Task: estimate the rev-vdW-DF2//r2SCAN+rVV10 result for the reaction OMe* + aniline → NHPh* + MeOH on α-cristobalite SiO2(101) with 4.9 OCH3 per nm² (1.63 nm² cell) (remark: r2SCAN+rVV10 missed its lab check on barriers).
Answer: activation barrier from the adsorbed state 1.96 eV and ΔETS (vs. separated reactants) 1.40 eV

Q: What does r²SCAN give for an O atom (bonded to 1 In, 1 Ga and 1 Zn; 2.63 Å from the defect) at an O vacancy holding one H (charge +1; as H on metal; the missing O was bonded to 2 In, 1 Ga and 1 Zn; nearest metals Ga at 1.8 Å, In at 2.2 Å, In at 2.6 Å, Zn at 3.6 Å and Zn at 3.7 Å) in low-density amorphous InGaZnO4 (5.53 g/cm³) (remark: not checked against measurements; a learned potential made the glass; includes a lasting rearrangement of the glass; without the cell's charged background, about 0.2 eV higher per unit of positive charge; with the core hole its sign may differ)?
A: The initial-state ΔBE(O 1s) vs. the O mean in the defect-free film is -0.10 eV and the initial-state oxygen 1s core-electron binding energy minus that of the same atom without the defect is 0.10 eV.

Task: estimate the rev-vdW-DF2//r2SCAN+rVV10 result for the reaction GeH4(g) → GeH3* + H* (dissociative adsorption) at the two atoms of one dimer (bare Si and bare Si) on biaxially strained (+3.0%) clean Si(001)-(2×1) (cell cross-section 2.51 nm² parallel to the surface) (remark: r2SCAN+rVV10 missed its lab check on barriers).
Answer: activation energy from the adsorbed state 0.31 eV, relative energy of the transition state (zero = separated reactants) -0.12 eV, activation energy for the back reaction 2.07 eV and max(Ej − Ei) over all states i and later states j of the reaction path 0.31 eV

Q: What does harmonic transition-state theory on rev-vdW-DF2 give for the reaction cyclo[C(C(C)(CH3))CHCC(CH2)CHCH]* → cyclo[C(C(C)(CH3))CCC(CH2)CHCH]* + H* on Ru(0001) (remark: this method missed its lab check on barriers)?
A: The base-10 logarithm of the forward reaction rate constant in s⁻¹ at 200 °C is 4.5, the base-10 logarithm of the forward reaction rate constant in s⁻¹ at 300 °C is 6.2, the base-10 logarithm of the forward reaction rate constant in s⁻¹ at 400 °C is 7.3 and the log10(k_rev/s⁻¹) at 300 °C, per site at unit coverages is 7.5.